| compound | symmetry | functional | computed band gap [eV] |
|---|---|---|---|
| YAuAgAl | No. 216 | LDA | 0.00 |